Simulation summary

Q: What does HSE06 hybrid DFT give for Ba₂CeO₆Rb₃ in C2/m, #12?
A: The largest magnitude of the magnetisation integrated over one O-centred atomic sphere is 0.44 Bohr magnetons.

Task: estimate the HSE06 hybrid DFT result for MnNa₄Pu₃S₈ in R-3m, #166.
Answer: calculated electronic band gap 0.5 eV

Q: What does r2SCAN with spin–orbit coupling give for AuFe₂O in Ima2, #46?
A: The anisotropy constant K is 0.050 MJ/m³ and the MAE is 0.0083 meV per magnetic atom.

Task: estimate the r2SCAN+rVV10 result for LaCuOSe (100) (P4/nmm) deposited on CaPtO₃ (010) (Cmcm).
Answer: W_sep 1.50 J/m2

Q: What does r2SCAN meta-GGA give for the 197Au Mössbauer effect in Au₂In₉Y₃ in Immm, #71?
A: The ΔE_Q(Au) is 0.59 mm/s, the electric field gradient V_zz at Au is 4.97 ×10²¹ V/m² and the EFG asymmetry parameter η at the Au site is 0.86.

Task: estimate the r2SCAN meta-GGA result for H₂O₁₃Ti₆ in C2/m, #12.
Answer: root-mean-square displacement of Ti along one axis at 298 K 0.070 Å, root-mean-square displacement of O along one axis at 298 K 0.089 Å and root-mean-square displacement of H along one axis at 298 K 0.166 Å

Q: What does r2SCAN with HSE06 band edges give for Cl substituting for O (ClO) in triclinic O₃W in P-1, #2 (2i site, fractional coordinates 0.22, 0.03, 1.01, growth regime where this defect forms most readily) (remark: further charges may be stable)?
A: The defect formation energy at the valence band maximum (q = 0) is 1.17 eV.

Q: What does r2SCAN meta-GGA give for Au₂RhZn₄ in I4/mmm, #139?
A: The electric field gradient V_zz at Au is -7.76 ×10²¹ V/m², the EFG asymmetry parameter η at the Au site is 0.00, the abs(C_Q) for Au is 103 MHz and the max. NQR freq. (Au) is 51.3 MHz.

Q: What does r2SCAN meta-GGA give for the 193Ir Mössbauer effect in Cr₂IrRh in Pmm2, #25?
A: The ΔE_Q(Ir) is -1.89 mm/s, the electric field gradient V_zz at Ir is -12.3 ×10²¹ V/m² and the EFG asymmetry parameter η at the Ir site is 0.09.

Task: estimate the r2SCAN with HSE06 band edges result for Cl substituting for O (ClO) in GeMg₂O₄ in Imma, #74 (8i site, fractional coordinates 0.22, 0.25, 0.0, growth regime where this defect forms most readily) (remark: further charges may be stable).
Answer: defect formation energy with E_F halfway between the VBM and CBM 1.01 eV

Q: What does r2SCAN with spin–orbit coupling give for SnSr₃Te₄ in P4/mmm, #123 (remark: The undoped crystal's own electrons and holes change the coefficient by 10 μV/K or more up to 10¹⁸ per cm³ at 900 K, and the second set's often at heavier doping and lower temperature too. Those values hang on the gap, and on giving electrons and holes the same relaxation time. r2SCAN usually makes a gap too narrow. HSE06 gives these bands a gap of 1.06 eV)?
A: The intrinsic thermopower at 600 K with a scattering rate proportional to the density of states is 111 uV/K and the intrinsic thermopower at 900 K with a scattering rate proportional to the density of states is 98 uV/K.

Task: estimate the r2SCAN+rVV10 with HSE06 band edges result for monolayer PtSTe stacked on monolayer PdS₂ (remark: this method missed its lab check).
Answer: CBM of PtSTe relative to PdS₂ 0.163 eV